Q: What does r²SCAN give for δ′-LiAl3(100) (2 Al termination above LiAl and, on the other side, LiAl termination above 2 Al)?
A: The mean surface energy is 1.02 J/m² and the mean tensile surface stress averaged over directions is 1.3 N/m.

Q: What does HSE give for monoclinic SrSiN2(100) (space group P21/c) (Sr termination above 2 N, from the bulk band edges)?
A: The electron affinity is -1.40 eV.

Q: What does r²SCAN give for cubic SrCu3Sn4O12 (space group Im-3)?
A: The energy above hull is 23 meV/atom, the cohesive energy is 4.70 eV/atom, the density is 6.89 g/cm³ and the formation energy with spin-orbit coupling is -1.665 eV/atom.

Task: estimate the r²SCAN+rVV10 with HSE06 band edges result for K replacing Ba in orthorhombic BaCuScTe2Se (space group Cmcm) (growth conditions giving the lowest defect formation energy).
Answer: formation energy with Fermi level in mid gap -0.10 eV

Task: estimate the HSE result for the (110) surface of V2O3 (space group Iba2) (ending in O over VO, from the bulk band edges).
Answer: electron affinity 2.75 eV

Task: estimate the r²SCAN result for triclinic LiInNb3Cl9(01-1) (space group P-1) (Cl termination above Cl, Cl and Li).
Answer: surface energy 0.10 J/m2

Q: What does r²SCAN+U give for monoclinic SrLaMnTaO6(010) (space group Pc) (O termination above O and SrO)?
A: The surface energy is 1.20 J/m2.

Task: estimate the r²SCAN result for the (110) surface of CuAs2O6 (space group C2/c) (ending in O (out of AsO) over As (out of AsO) and 2 O).
Answer: outer atoms move out from slab middle (O) 0.10 Å

Q: What does r²SCAN with HSE06 band edges give for Be on B's site in LaB3O6 (space group C2/c) (site 4e at 0 0.78 0.25) (remark: further charges may be stable)?
A: The emission width at 300 K (electron capture at charge 0) is 0.85 eV.

Q: What does r²SCAN with HSE06 band edges give for Li replacing Mg in orthorhombic Mg3Nb2O8 (space group Cmce) (8e Wyckoff site, (x, y, z) = (0.25, 0.13, 0.25)) (remark: further charges may be stable)?
A: The transition level above valence band (0/-1) is 1.18 eV and the transition level below conduction band (0/-1) is 4.93 eV.

Q: What does HSE give for the (100) surface of BaCa4Cu2N4 (space group P4/ncc) (ending in half a plane of Ba over CaN, from the bulk band edges)?
A: The ionization energy is 2.34 eV.

Q: What does r²SCAN+rVV10 with HSE06 band edges give for interstitial Se in monoclinic Bi2Se3 (space group C2/m) (growth conditions giving the lowest defect formation energy) (remark: further charges may be stable)?
A: The formation energy with Fermi level in mid gap is 1.27 eV.